DFT results

When a surface Zr atom (bonded to 6 O; 1.4 Å below the adsorbate-free surface's top heavy atom) beside intact adsorbed acetone on hydroxylated m-ZrO₂(1̄11) slab with 4.5 bridge-bonded OH per nm² of surface (at a coverage of 0.75/nm²) is calculated with r²SCAN ΔSCF on r²SCAN+rVV10 geometries (remark: its lab check passed, but had no case like this; a bond of the surface opens; less sure for a transition metal in a compound), the Zr 3d5/2 core-level shift with respect to the substrate line is 0.37 eV, the Zr 3d5/2 BE shift from the substrate line (initial-state part only) is 0.28 eV and the Zr 3d5/2 final-state shift vs. the substrate line is 0.09 eV.